Computed values

- monoclinic YCoB5O10 in P2_1/c: r²SCAN+U nearest-neighbour B–O distance 1.34 angstrom, nearest-neighbour Co–O distance 2.05 angstrom, nearest-neighbour Y–O distance 2.25 angstrom
- orthorhombic Cs2LiScAs2 in Ibam: r²SCAN+rVV10 nearest-neighbour Sc–As distance 2.66 angstrom, nearest-neighbour Li–As distance 2.81 angstrom, nearest-neighbour Cs–As distance 3.61 angstrom
- monoclinic Ti2PdAu2 in C2/m: r2SCAN nearest-neighbour Ti–Pd distance 2.68 angstrom, nearest-neighbour Ti–Au distance 2.72 angstrom
- tetragonal Sc3TaIr4 in I4/mmm: r2SCAN nearest-neighbour Sc–Ir distance 2.76 angstrom, nearest-neighbour Ta–Ir distance 2.76 angstrom
- tetragonal Ti3P in I-4: r2SCAN nearest-neighbour Ti–P distance 2.49 angstrom
- monoclinic Sr2FePtO6 in C2/m: r²SCAN+U nearest-neighbour Fe–O distance 1.98 angstrom, nearest-neighbour Pt–O distance 1.98 angstrom, nearest-neighbour Sr–O distance 2.52 angstrom
- tetragonal Y2MnCo3Ge4 in P-4m2: r2SCAN nearest-neighbour Co–Ge distance 2.31 angstrom, nearest-neighbour Mn–Ge distance 2.53 angstrom, nearest-neighbour Y–Ge distance 3.06 angstrom
- Pd6Cu5S in Immm: r2SCAN nearest-neighbour Pd–S distance 2.46 angstrom, nearest-neighbour Pd–Cu distance 2.49 angstrom
- hexagonal Zr4AuSnC2 in P-6m2: r2SCAN nearest-neighbour Zr–C distance 2.31 angstrom, nearest-neighbour Zr–Au distance 2.96 angstrom, nearest-neighbour Zr–Sn distance 3.11 angstrom
- TlCuTeSe3 in Cmcm: r²SCAN+rVV10 nearest-neighbour Cu–Se distance 2.42 angstrom, nearest-neighbour Te–Se distance 2.80 angstrom, nearest-neighbour Tl–Cu distance 3.18 angstrom
- BaPd4Ga6 in P-6m2: r2SCAN nearest-neighbour Pd–Ga distance 2.59 angstrom, nearest-neighbour Ba–Ga distance 3.33 angstrom
- Hf2PdAl8 in P4/mmm: r2SCAN nearest-neighbour Pd–Al distance 2.52 angstrom, closest Al–Al contact distance 2.84 angstrom, nearest-neighbour Hf–Al distance 2.86 angstrom
- orthorhombic Ba3Au in Cmcm: r²SCAN+rVV10 nearest-neighbour Ba–Au distance 3.27 angstrom
- CuVO3 in Im-3: r2SCAN nearest-neighbour V–O distance 1.90 angstrom, nearest-neighbour Cu–O distance 1.95 angstrom
- monoclinic Sc3Hf2TiN6 in C2/m: r2SCAN nearest-neighbour Hf–N distance 2.18 angstrom, nearest-neighbour Ti–N distance 2.20 angstrom, nearest-neighbour Sc–N distance 2.21 angstrom
- hexagonal LaRh4B in P6/mmm: r2SCAN nearest-neighbour Rh–B distance 2.17 angstrom, closest Rh–Rh contact distance 2.70 angstrom, nearest-neighbour La–Rh distance 3.09 angstrom
- trigonal CsCaUCl6 in P-31c: r²SCAN+U nearest-neighbour Ca–Cl distance 2.74 angstrom, nearest-neighbour U–Cl distance 2.78 angstrom, nearest-neighbour Cs–Cl distance 3.52 angstrom
- hexagonal Ca3PbBr8 in P6_3mc: r²SCAN+rVV10 nearest-neighbour Ca–Br distance 2.87 angstrom, nearest-neighbour Pb–Br distance 3.00 angstrom
- orthorhombic SrLaCuTe2Se in Cmcm: r²SCAN+rVV10 nearest-neighbour Cu–Se distance 2.60 angstrom, nearest-neighbour Cu–Te distance 2.63 angstrom, nearest-neighbour La–Se distance 2.98 angstrom, nearest-neighbour Sr–Se distance 3.16 angstrom
- rhombohedral CsNF6 in R-3m: r2SCAN nearest-neighbour N–F distance 1.56 angstrom, nearest-neighbour Cs–F distance 3.18 angstrom
- rhombohedral CaY2MgAu4 in R-3m: r2SCAN nearest-neighbour Mg–Au distance 2.94 angstrom, nearest-neighbour Y–Au distance 2.95 angstrom, nearest-neighbour Ca–Au distance 3.05 angstrom
- tetragonal Pd9GaSn2 in P4/mmm: r2SCAN nearest-neighbour Pd–Ga distance 2.74 angstrom, closest Pd–Pd contact distance 2.74 angstrom, nearest-neighbour Pd–Sn distance 2.81 angstrom
- tetragonal ScMn2Pd9 in P4/mmm: r2SCAN nearest-neighbour Mn–Pd distance 2.75 angstrom, closest Pd–Pd contact distance 2.76 angstrom, nearest-neighbour Sc–Pd distance 2.78 angstrom
- orthorhombic BaNiPaS3 in Cmcm: r2SCAN nearest-neighbour Ni–S distance 2.28 angstrom, nearest-neighbour Pa–S distance 2.69 angstrom, nearest-neighbour Ba–S distance 3.15 angstrom